Relaxed structures from a DFT study of vanadium (V, which isn't a vacancy) on Zn's site in Zn4SeS3 (P-43m)

They can include metastable forms and reference structures, such as a clean host or a free molecule. Learned potentials proposed many of the starting structures, and made any amorphous part.

A periodic cell (S18Se6VZn23, charge +1, net moment 2 μB), relaxed in HSE06:
48
Lattice="-5.4591 -5.4591 5.4591 -5.4591 5.4591 5.4591 -5.4591 0 -10.9182" pbc="T T T"
Zn -6.884 1.367 -6.837
S -8.192 -2.738 -5.455
Se -5.456 -0.002 -5.457
S -8.188 2.728 -5.463
Se -10.903 -5.444 -5.444
Zn -9.516 1.393 -4.06
V -9.497 -4.046 -4.048
Zn -6.833 -1.379 -4.026
S -10.907 -2.742 -2.74
S -8.185 0.005 -2.729
S -2.721 0 -2.719
S -10.919 2.729 -2.732
S -5.46 2.729 -2.728
Zn -6.828 -4.03 -1.375
Zn -9.482 -1.383 -1.379
Zn -4.059 -1.39 -1.392
Zn -12.293 1.367 -1.431
Zn -6.851 1.402 -1.393
Zn -9.538 4.031 -1.373
S -8.189 -2.737 0.006
Se -10.912 -0.002 -0.005
Se -5.461 0.001 0.002
S -8.181 2.734 -0.002
Zn -9.514 -4.062 1.413
Zn -12.286 -1.429 1.374
Zn -6.859 -1.392 1.399
Zn -1.422 -1.416 1.422
Zn -9.504 1.4 1.399
Zn -4.078 1.404 1.401
Zn -6.859 4.068 1.402
S -5.458 -2.738 2.72
S -13.653 0.005 2.719
S -8.184 0.002 2.729
S -2.736 -0.003 2.73
S -10.906 2.728 2.727
S -5.462 2.74 2.737
Zn -6.88 -4.03 4.042
Zn -4.098 -1.382 4.032
Zn -9.517 -1.392 4.05
Zn -6.861 1.403 4.056
S -8.2 -2.733 5.459
Se -10.919 -0.006 5.453
Se -5.458 0.005 5.459
S -8.179 2.738 5.457
Zn -6.883 -1.382 6.82
Zn -9.52 1.402 6.839
S -8.19 -0.004 8.179
Zn -9.498 -1.416 9.498

A periodic cell (S18Se6VZn23, net moment 3 μB), relaxed in HSE06:
48
Lattice="-5.4591 -5.4591 5.4591 -5.4591 5.4591 5.4591 -5.4591 0 -10.9182" pbc="T T T"
Zn -6.842 -1.386 -9.528
Zn -6.926 1.368 -6.802
S -8.092 -2.714 -5.558
Se -10.914 -0.033 -5.459
Se -5.44 0.003 -5.466
Se -10.895 -5.431 -5.44
S -8.216 2.731 -5.432
Zn -6.824 -1.401 -4.076
Zn -9.52 1.375 -4.059
V -9.51 -3.893 -4.022
S -10.89 2.733 -2.756
S -8.187 -0.033 -2.736
S -2.725 -0.011 -2.732
S -5.46 2.719 -2.738
S -11.039 -2.69 -2.621
Zn -12.26 1.375 -1.459
Zn -6.85 -4.079 -1.399
Zn -14.985 -1.386 -1.386
Zn -9.527 -1.394 -1.368
Zn -4.052 -1.404 -1.395
Zn -6.86 1.384 -1.408
Zn -9.502 4.063 -1.412
S -8.181 -2.739 -0.004
Se -10.912 0.009 0.017
Se -5.458 -0.006 -0.003
S -8.182 2.723 -0.008
Zn -9.509 -4.062 1.401
Zn -12.318 -1.4 1.402
Zn -6.859 -1.4 1.396
Zn -9.509 1.407 1.407
Zn -4.068 1.405 1.394
Zn -6.853 4.048 1.399
S -5.468 -2.734 2.724
S -13.642 0.001 2.719
S -8.186 -0.004 2.73
S -2.737 0.001 2.713
S -10.912 2.727 2.736
S -5.456 2.727 2.741
Zn -4.051 -1.406 4.031
Zn -6.856 -4.076 4.06
Zn -9.523 -1.406 4.05
Zn -6.849 1.385 4.067
S -8.194 -2.737 5.448
Se -10.912 -0.011 5.46
S -8.174 2.729 5.46
Zn -6.9 -1.392 6.858
Zn -9.523 1.41 6.851
S -8.205 0.011 8.183

A periodic cell (S18Se6VZn23, charge -1, net moment 4 μB), relaxed in HSE06:
48
Lattice="-5.4591 -5.4591 5.4591 -5.4591 5.4591 5.4591 -5.4591 0 -10.9182" pbc="T T T"
Zn -6.812 -1.347 -9.556
Zn -6.941 1.343 -6.792
S -8.076 -2.715 -5.617
Se -10.828 -5.352 -5.362
Se -10.906 -0.046 -5.444
Se -5.478 -0.039 -5.438
S -8.229 2.739 -5.444
Zn -9.522 1.405 -4.056
Zn -6.919 -1.487 -4.032
V -9.372 -3.716 -3.858
S -10.904 2.743 -2.76
S -8.177 0.022 -2.742
S -2.722 -0.003 -2.726
S -11.137 -2.687 -2.613
Zn -6.911 -4.058 -1.46
Zn -9.46 -1.521 -1.512
Zn -12.246 1.351 -1.456
Zn -4.046 -1.406 -1.397
Zn -15.02 -1.345 -1.351
Zn -6.861 1.419 -1.414
Zn -9.51 4.069 -1.408
S -8.173 -2.75 0.026
Se -10.859 -0.053 -0.045
Se -5.465 0.002 -0.011
S -8.181 2.726 0.013
Zn -9.524 -4.085 1.383
Zn -12.301 -1.395 1.376
Zn -6.865 -1.397 1.4
Zn -9.531 1.38 1.377
Zn -4.069 1.405 1.398
Zn -6.846 4.065 1.396
S -10.897 -2.738 2.715
S -5.485 -2.742 2.723
S -13.625 -0.056 2.722
S -8.184 0.007 2.733
S -2.753 -0.01 2.706
S -10.885 2.713 2.74
S -5.457 2.733 2.745
Zn -4.053 -1.428 4.026
Zn -6.827 -4.113 4.097
Zn -9.533 -1.391 4.053
Zn -6.84 1.382 4.077
S -8.214 -2.746 5.429
Se -10.926 0.02 5.446
S -8.169 2.73 5.467
Zn -6.93 -1.404 6.853
Zn -9.529 1.41 6.854
S -8.219 0.01 8.179

A periodic cell (S18Se6VZn23, charge -2, net moment 3 μB), relaxed in HSE06:
48
Lattice="-5.4591 -5.4591 5.4591 -5.4591 5.4591 5.4591 -5.4591 0 -10.9182" pbc="T T T"
Zn -6.806 -1.327 -9.513
Zn -6.896 1.303 -6.731
S -8.071 -2.752 -5.697
S -8.211 2.762 -5.47
Se -10.833 -5.342 -5.377
Se -10.892 -0.026 -5.434
Se -5.572 -0.125 -5.319
Zn -4.124 1.329 -4.053
Zn -9.514 1.474 -4.057
V -9.326 -3.763 -3.896
Zn -7.219 -1.777 -3.728
S -2.703 0.01 -2.693
S -8.171 0.193 -2.713
S -10.918 2.758 -2.739
S -11.143 -2.762 -2.641
Zn -9.094 -1.861 -1.876
Zn -7.204 -3.77 -1.752
Zn -4.01 -1.395 -1.368
Zn -14.991 -1.328 -1.367
Zn -12.191 1.279 -1.449
Zn -6.843 1.503 -1.38
Zn -9.566 4.075 -1.314
Se -10.783 -0.126 -0.111
Se -5.465 0.012 0.002
S -8.171 2.755 0.06
S -8.204 -2.757 0.154
Zn -12.252 -1.366 1.345
Zn -9.53 1.326 1.339
Zn -6.865 -1.39 1.427
Zn -4.073 1.428 1.405
Zn -6.816 4.133 1.378
S -10.882 -2.701 2.736
S -5.461 -2.736 2.722
S -13.677 -0.15 2.718
S -2.758 0.014 2.716
S -10.754 2.703 2.745
S -5.456 2.768 2.75
S -8.159 0.018 2.763
Zn -4.053 -1.416 4.02
Zn -6.834 -4.064 4.094
Zn -9.566 -1.324 4.089
Zn -6.833 1.41 4.086
S -8.225 -2.717 5.431
Se -11.016 0.112 5.366
S -8.141 2.749 5.502
Zn -9.562 1.379 6.804
Zn -6.905 -1.421 6.86
S -8.216 0.008 8.145

A periodic cell (S18Se6VZn23, charge +3), relaxed in HSE06 with forces of up to 0.12 eV/Å left:
48
Lattice="-5.4591 -5.4591 5.4591 -5.4591 5.4591 5.4591 -5.4591 0 -10.9182" pbc="T T T"
Zn -6.943 1.294 -6.783
Se -10.906 0.014 -5.451
S -8.193 2.734 -5.466
Se -10.817 -5.365 -5.361
S -8.274 -2.827 -5.358
Se -5.46 -0.003 -5.446
V -9.498 -4.058 -4.051
Zn -9.514 1.394 -4.053
Zn -6.787 -1.34 -3.938
S -10.8 -2.837 -2.824
S -8.184 0.024 -2.726
S -2.716 -0.003 -2.705
S -10.925 2.736 -2.734
S -5.467 2.738 -2.72
Zn -12.248 1.293 -1.485
Zn -4.057 -1.378 -1.38
Zn -6.838 1.411 -1.377
Zn -6.771 -3.95 -1.329
Zn -9.391 -1.345 -1.328
Zn -9.593 3.981 -1.316
S -8.194 -2.753 0.028
Se -10.896 -0.001 -0.011
Se -5.47 -0.007 0.004
S -8.168 2.751 -0.009
Zn -12.227 -1.476 1.318
Zn -9.519 -4.064 1.446
Zn -6.859 -1.384 1.403
Zn -9.463 1.401 1.397
Zn -4.125 1.407 1.403
Zn -6.86 4.088 1.401
Zn -1.488 -1.466 1.48
S -13.735 0.092 2.636
S -5.448 -2.763 2.708
S -8.174 -0.001 2.732
S -2.753 -0.004 2.729
S -10.878 2.723 2.717
S -5.478 2.76 2.75
Zn -6.948 -3.956 3.981
Zn -9.515 -1.381 4.037
Zn -4.176 -1.353 3.987
Zn -6.865 1.401 4.049
Se -10.93 -0.015 5.429
S -8.163 2.749 5.446
S -8.219 -2.75 5.47
Zn -6.937 -1.34 6.736
Zn -9.527 1.403 6.789
S -8.199 -0.002 8.159
Zn -9.441 -1.467 9.433

A periodic cell (S18Se6VZn23, charge -3, net moment 4 μB), relaxed in HSE06:
48
Lattice="-5.4591 -5.4591 5.4591 -5.4591 5.4591 5.4591 -5.4591 0 -10.9182" pbc="T T T"
Zn -6.78 -1.313 -9.505
Zn -6.834 1.337 -6.765
S -8.126 -2.722 -5.687
S -8.194 2.756 -5.476
Se -10.889 0.001 -5.432
Se -10.806 -5.333 -5.349
Se -5.554 -0.111 -5.321
Zn -4.087 1.317 -4.053
Zn -9.505 1.492 -4.048
V -9.259 -3.795 -3.814
Zn -7.282 -1.82 -3.706
S -11.147 -2.729 -2.697
S -2.667 0.013 -2.674
S -8.165 0.199 -2.709
S -10.919 2.754 -2.723
Zn -7.319 -3.686 -1.857
Zn -9.171 -1.822 -1.843
Zn -3.99 -1.39 -1.365
Zn -12.229 1.327 -1.392
Zn -6.835 1.506 -1.377
Zn -14.982 -1.313 -1.342
Zn -9.55 4.07 -1.302
Se -10.786 -0.109 -0.1
Se -5.45 0.017 0.012
S -8.155 2.737 0.088
S -8.194 -2.74 0.177
Zn -12.237 -1.386 1.355
Zn -6.861 -1.382 1.442
Zn -9.531 1.332 1.366
Zn -4.051 1.445 1.402
Zn -6.792 4.135 1.381
S -10.847 -2.724 2.744
S -5.455 -2.712 2.736
S -2.739 0.04 2.706
S -13.615 -0.235 2.765
S -8.149 0.026 2.783
S -10.731 2.721 2.759
S -5.438 2.773 2.756
Zn -4.033 -1.382 4.028
Zn -6.793 -4.058 4.125
Zn -9.568 -1.318 4.101
Zn -6.825 1.428 4.1
S -8.211 -2.698 5.431
Se -11.008 0.122 5.374
S -8.134 2.759 5.52
Zn -9.568 1.389 6.82
Zn -6.909 -1.382 6.871
S -8.224 0.038 8.166

A periodic cell (S18Se6VZn23, charge +3), relaxed in DD-RSH-CAM with forces of up to 0.21 eV/Å left:
48
Lattice="-5.4591 -5.4591 5.4591 -5.4591 5.4591 5.4591 -5.4591 0 -10.9182" pbc="T T T"
Zn -6.939 1.302 -6.786
S -8.192 2.74 -5.466
Se -10.813 -5.358 -5.356
Se -10.903 0.013 -5.448
Se -5.463 -0.002 -5.447
S -8.282 -2.836 -5.347
Zn -9.515 1.399 -4.054
V -9.497 -4.054 -4.05
Zn -6.789 -1.342 -3.94
S -10.792 -2.845 -2.832
S -8.186 0.024 -2.728
S -2.713 -0.005 -2.7
S -10.926 2.742 -2.734
S -5.47 2.739 -2.718
Zn -12.251 1.299 -1.483
Zn -4.06 -1.381 -1.382
Zn -6.839 1.408 -1.377
Zn -6.774 -3.95 -1.332
Zn -9.393 -1.348 -1.33
Zn -9.59 3.988 -1.32
S -8.199 -2.758 0.03
Se -10.897 0 -0.014
Se -5.471 -0.011 0.004
S -8.167 2.753 -0.012
Zn -12.229 -1.469 1.322
Zn -6.858 -1.392 1.403
Zn -9.459 1.397 1.392
Zn -4.131 1.405 1.407
Zn -6.86 4.088 1.401
Zn -9.521 -4.068 1.452
Zn -1.485 -1.459 1.476
S -13.745 0.106 2.626
S -5.443 -2.768 2.707
S -8.172 -0.005 2.732
S -2.753 -0.002 2.731
S -10.877 2.718 2.712
S -5.481 2.764 2.755
Zn -6.943 -3.957 3.987
Zn -9.512 -1.386 4.039
Zn -4.173 -1.356 3.99
Zn -6.863 1.396 4.05
Se -10.932 -0.017 5.424
S -8.159 2.751 5.443
S -8.22 -2.754 5.476
Zn -6.932 -1.344 6.74
Zn -9.525 1.401 6.781
S -8.198 0 8.158
Zn -9.444 -1.46 9.437

A periodic cell (S18Se6VZn23, charge +2, net moment 1 μB), relaxed in DD-RSH-CAM:
48
Lattice="-5.4591 -5.4591 5.4591 -5.4591 5.4591 5.4591 -5.4591 0 -10.9182" pbc="T T T"
Zn -6.901 1.337 -6.823
Se -10.915 0.016 -5.458
S -8.186 2.73 -5.475
Se -10.838 -5.419 -5.374
S -8.256 -2.765 -5.383
Se -5.459 0.003 -5.448
Zn -9.517 1.397 -4.058
V -9.484 -4.054 -4.036
Zn -6.818 -1.36 -3.987
S -10.837 -2.77 -2.81
S -8.184 0.02 -2.726
S -2.708 -0.003 -2.699
S -10.932 2.732 -2.728
S -5.465 2.734 -2.725
Zn -12.286 1.334 -1.451
Zn -6.807 -3.988 -1.361
Zn -9.443 -1.371 -1.365
Zn -4.059 -1.389 -1.384
Zn -6.844 1.407 -1.382
Zn -9.572 4.009 -1.346
S -8.197 -2.748 0.014
Se -10.904 0 -0.014
Se -5.467 -0.006 0.006
S -8.177 2.748 -0.007
Zn -12.254 -1.454 1.338
Zn -9.512 -4.068 1.439
Zn -6.859 -1.397 1.401
Zn -1.447 -1.424 1.445
Zn -9.482 1.397 1.393
Zn -4.104 1.405 1.408
Zn -6.858 4.077 1.403
S -5.45 -2.757 2.715
S -13.713 0.024 2.652
S -8.178 -0.003 2.728
S -2.746 -0.002 2.735
S -10.894 2.725 2.717
S -5.468 2.757 2.748
Zn -6.895 -4 4.031
Zn -9.512 -1.392 4.043
Zn -4.138 -1.373 4.017
Zn -6.865 1.405 4.049
Se -10.932 -0.013 5.429
S -8.208 -2.746 5.468
S -8.168 2.746 5.454
Zn -6.9 -1.369 6.78
Zn -9.523 1.399 6.805
S -8.194 -0.003 8.163
Zn -9.477 -1.422 9.476

A periodic cell (S18Se6VZn23, charge +1, net moment 2 μB), relaxed in DD-RSH-CAM:
48
Lattice="-5.4591 -5.4591 5.4591 -5.4591 5.4591 5.4591 -5.4591 0 -10.9182" pbc="T T T"
Zn -6.882 1.37 -6.838
S -8.193 -2.738 -5.453
Se -10.916 0.005 -5.459
Se -5.456 -0.001 -5.458
S -8.188 2.73 -5.463
Se -10.906 -5.446 -5.447
V -9.5 -4.048 -4.05
Zn -9.516 1.395 -4.06
Zn -6.832 -1.378 -4.027
S -10.905 -2.741 -2.741
S -8.186 0.006 -2.73
S -2.722 -0.001 -2.72
S -10.918 2.731 -2.732
S -5.46 2.73 -2.727
Zn -6.827 -4.03 -1.375
Zn -9.482 -1.382 -1.377
Zn -4.059 -1.391 -1.393
Zn -12.293 1.37 -1.429
Zn -6.851 1.401 -1.392
Zn -9.537 4.033 -1.374
S -8.19 -2.737 0.007
Se -10.912 -0.001 -0.005
Se -5.461 -0.001 0.002
S -8.181 2.734 -0.003
Zn -9.515 -4.063 1.414
Zn -12.286 -1.426 1.376
Zn -6.859 -1.393 1.4
Zn -1.422 -1.416 1.42
Zn -9.503 1.399 1.398
Zn -4.079 1.403 1.401
Zn -6.859 4.067 1.402
S -5.457 -2.739 2.72
S -13.653 0.009 2.718
S -8.184 0.001 2.729
S -2.735 -0.002 2.73
S -10.906 2.728 2.726
S -5.463 2.74 2.738
Zn -6.88 -4.031 4.041
Zn -4.097 -1.382 4.033
Zn -9.516 -1.394 4.051
Zn -6.861 1.401 4.056
S -8.199 -2.735 5.461
Se -10.919 -0.007 5.452
S -8.179 2.737 5.456
Zn -6.883 -1.382 6.822
Zn -9.519 1.401 6.838
S -8.19 -0.002 8.18
Zn -9.5 -1.416 9.497

A periodic cell (S18Se6VZn23, net moment 3 μB), relaxed in DD-RSH-CAM:
48
Lattice="-5.4591 -5.4591 5.4591 -5.4591 5.4591 5.4591 -5.4591 0 -10.9182" pbc="T T T"
Zn -6.927 1.366 -6.802
S -8.086 -2.703 -5.564
Se -10.913 -0.036 -5.458
Se -5.436 0.006 -5.468
Se -10.899 -5.437 -5.445
S -8.218 2.731 -5.431
Zn -6.818 -1.398 -4.077
Zn -9.52 1.372 -4.058
Zn -12.302 4.071 -4.071
V -9.511 -3.892 -4.023
S -10.89 2.733 -2.756
S -8.188 -0.036 -2.737
S -2.727 -0.012 -2.734
S -5.46 2.718 -2.737
S -11.046 -2.677 -2.614
Zn -12.26 1.373 -1.459
Zn -6.848 -4.083 -1.396
Zn -14.986 -1.389 -1.388
Zn -9.528 -1.39 -1.362
Zn -4.052 -1.403 -1.394
Zn -6.861 1.382 -1.41
Zn -9.501 4.06 -1.411
S -8.179 -2.738 -0.005
Se -10.913 0.013 0.022
Se -5.458 -0.005 -0.004
S -8.181 2.72 -0.007
Zn -9.507 -4.06 1.4
Zn -12.317 -1.402 1.402
Zn -6.86 -1.398 1.395
Zn -9.508 1.409 1.41
Zn -4.068 1.406 1.392
Zn -6.853 4.047 1.399
S -5.471 -2.734 2.724
S -13.638 -0.005 2.724
S -8.186 -0.003 2.731
S -2.736 0.003 2.708
S -10.913 2.727 2.739
S -5.456 2.725 2.74
Zn -9.523 -1.406 4.05
Zn -4.052 -1.404 4.026
Zn -6.857 -4.08 4.058
Zn -6.848 1.383 4.068
S -8.193 -2.738 5.445
Se -10.909 -0.013 5.464
S -8.174 2.726 5.46
Zn -6.905 -1.39 6.858
Zn -9.525 1.412 6.852
S -8.209 0.012 8.185

A periodic cell (S18Se6VZn23, charge -1, net moment 4 μB), relaxed in DD-RSH-CAM:
48
Lattice="-5.4591 -5.4591 5.4591 -5.4591 5.4591 5.4591 -5.4591 0 -10.9182" pbc="T T T"
Zn -6.803 -1.334 -9.538
Zn -6.955 1.309 -6.773
S -8.061 -2.741 -5.646
Se -10.822 -5.326 -5.355
Se -10.909 -0.051 -5.448
Se -5.489 -0.055 -5.407
S -8.232 2.737 -5.45
Zn -9.526 1.409 -4.058
Zn -6.958 -1.513 -3.994
V -9.356 -3.707 -3.848
S -10.908 2.738 -2.757
S -2.707 -0.01 -2.707
S -8.169 0.068 -2.733
S -11.17 -2.717 -2.608
Zn -9.42 -1.558 -1.56
Zn -6.936 -4.026 -1.48
Zn -12.231 1.311 -1.472
Zn -4.044 -1.409 -1.393
Zn -6.852 1.444 -1.404
Zn -9.523 4.062 -1.395
Zn -15.007 -1.331 -1.346
Se -10.829 -0.074 -0.067
S -8.185 -2.759 0.049
Se -5.467 -0.001 -0.006
S -8.182 2.736 0.02
Zn -9.523 -4.098 1.403
Zn -12.292 -1.4 1.358
Zn -6.871 -1.397 1.403
Zn -9.523 1.369 1.371
Zn -4.082 1.42 1.398
Zn -6.842 4.073 1.395
S -10.897 -2.728 2.71
S -5.482 -2.736 2.719
S -13.626 -0.08 2.721
S -8.173 0.012 2.741
S -2.773 -0.009 2.698
S -10.866 2.707 2.732
S -5.454 2.757 2.759
Zn -9.538 -1.38 4.044
Zn -4.052 -1.435 4.025
Zn -6.828 -4.091 4.097
Zn -6.837 1.391 4.081
S -8.225 -2.736 5.425
Se -10.939 0.029 5.428
S -8.148 2.752 5.475
Zn -6.935 -1.411 6.849
Zn -9.536 1.423 6.833
S -8.234 0.01 8.155

A periodic cell (S18Se6VZn23, charge -2, net moment 3 μB), relaxed in DD-RSH-CAM:
48
Lattice="-5.4591 -5.4591 5.4591 -5.4591 5.4591 5.4591 -5.4591 0 -10.9182" pbc="T T T"
Zn -6.811 -1.325 -9.506
Zn -6.899 1.29 -6.724
S -8.06 -2.757 -5.704
S -8.211 2.765 -5.479
Se -10.844 -5.347 -5.385
Se -10.887 -0.029 -5.433
Se -5.584 -0.143 -5.304
Zn -9.516 1.483 -4.06
Zn -4.129 1.316 -4.043
V -9.338 -3.784 -3.906
Zn -7.202 -1.76 -3.726
S -2.699 0.01 -2.684
S -8.17 0.211 -2.714
S -10.923 2.76 -2.737
S -11.151 -2.766 -2.634
Zn -9.11 -1.826 -1.842
Zn -7.194 -3.77 -1.74
Zn -12.187 1.264 -1.459
Zn -4.008 -1.399 -1.367
Zn -14.988 -1.327 -1.374
Zn -6.841 1.513 -1.378
Zn -9.568 4.064 -1.307
Se -10.766 -0.146 -0.13
Se -5.467 0.01 -0.001
S -8.168 2.755 0.068
S -8.21 -2.767 0.17
Zn -12.245 -1.377 1.339
Zn -9.521 1.313 1.332
Zn -6.866 -1.391 1.427
Zn -4.078 1.433 1.401
Zn -6.816 4.143 1.376
S -10.875 -2.699 2.737
S -5.461 -2.733 2.723
S -13.672 -0.169 2.72
S -2.764 0.02 2.713
S -10.736 2.693 2.741
S -5.457 2.776 2.746
S -8.15 0.022 2.767
Zn -4.046 -1.419 4.02
Zn -6.838 -4.052 4.092
Zn -9.569 -1.312 4.084
Zn -6.827 1.414 4.09
S -8.234 -2.708 5.428
Se -11.031 0.128 5.35
S -8.136 2.751 5.506
Zn -9.57 1.387 6.795
Zn -6.906 -1.423 6.859
S -8.225 0.01 8.131

A periodic cell (S18Se6VZn23, charge -3, net moment 4 μB), relaxed in DD-RSH-CAM:
48
Lattice="-5.4591 -5.4591 5.4591 -5.4591 5.4591 5.4591 -5.4591 0 -10.9182" pbc="T T T"
Zn -6.782 -1.31 -9.499
Zn -9.489 -1.386 -6.884
Zn -6.834 1.324 -6.758
S -8.117 -2.732 -5.688
S -8.194 2.757 -5.485
Se -10.812 -5.336 -5.353
Se -10.886 0.004 -5.432
Se -5.57 -0.133 -5.302
Zn -4.093 1.301 -4.043
Zn -9.506 1.501 -4.05
V -9.266 -3.809 -3.822
Zn -7.259 -1.801 -3.711
S -11.15 -2.738 -2.692
S -2.662 0.014 -2.664
S -8.167 0.211 -2.71
S -10.924 2.755 -2.719
Zn -7.298 -3.699 -1.834
Zn -9.178 -1.803 -1.821
Zn -3.989 -1.391 -1.363
Zn -12.227 1.312 -1.399
Zn -6.836 1.515 -1.378
Zn -14.98 -1.309 -1.346
Zn -9.554 4.064 -1.296
Se -10.769 -0.128 -0.118
Se -5.454 0.018 0.009
S -8.154 2.74 0.094
S -8.202 -2.751 0.19
Zn -12.232 -1.393 1.348
Zn -6.863 -1.383 1.44
Zn -9.524 1.319 1.36
Zn -4.054 1.449 1.4
Zn -6.794 4.147 1.377
S -10.843 -2.722 2.743
S -5.455 -2.708 2.737
S -2.746 0.042 2.706
S -13.615 -0.246 2.764
S -8.141 0.03 2.786
S -10.717 2.711 2.756
S -5.438 2.784 2.75
Zn -6.794 -4.048 4.129
Zn -9.574 -1.305 4.094
Zn -6.821 1.438 4.099
S -8.22 -2.687 5.428
Se -11.026 0.143 5.355
S -8.13 2.763 5.524
Zn -9.576 1.397 6.81
Zn -6.904 -1.384 6.869
S -8.232 0.039 8.152

A periodic cell (S18Se6VZn23, net moment 3 μB), relaxed in DD-RSH-CAM:
48
Lattice="-5.4591 -5.4591 5.4591 -5.4591 5.4591 5.4591 -5.4591 0 -10.9182" pbc="T T T"
Zn -6.856 1.402 -6.859
S -8.133 -2.601 -5.596
Se -5.44 0.018 -5.456
S -8.19 2.724 -5.464
Se -10.901 -5.441 -5.442
V -9.351 -4.016 -4.059
Zn -12.317 -1.403 -4.058
Zn -6.847 -1.359 -4.066
Zn -9.512 1.393 -4.072
S -10.91 2.723 -2.752
S -10.929 -2.73 -2.729
S -5.491 -2.736 -2.724
S -8.205 -0.008 -2.721
S -2.727 -0.011 -2.722
S -5.449 2.711 -2.714
Zn -6.859 -4.079 -1.363
Zn -9.554 -1.395 -1.386
Zn -4.072 -1.406 -1.401
Zn -12.304 1.399 -1.437
Zn -6.866 1.388 -1.394
Zn -9.545 3.991 -1.338
S -8.197 -2.72 0
Se -10.952 0 0.02
Se -5.461 -0.005 0
S -8.186 2.688 0.043
Zn -9.5 -4.059 1.41
Zn -12.32 -1.437 1.421
Zn -6.87 -1.392 1.398
Zn -1.392 -1.388 1.389
Zn -9.544 1.384 1.424
Zn -4.062 1.423 1.374
Zn -6.861 4.049 1.415
S -5.47 -2.729 2.714
S -8.204 -0.005 2.736
S -2.72 0.038 2.689
S -5.459 2.721 2.739
S -13.628 -0.105 2.835
Zn -4.095 -1.33 3.982
Zn -6.846 -4.071 4.063
Zn -9.521 -1.403 4.066
Zn -6.87 1.4 4.064
Zn -4.074 4.062 4.068
S -8.177 -2.726 5.444
Se -10.911 -0.015 5.481
Se -5.467 0.006 5.457
S -8.192 2.734 5.46
Zn -9.512 1.402 6.864
S -8.191 -0.005 8.192
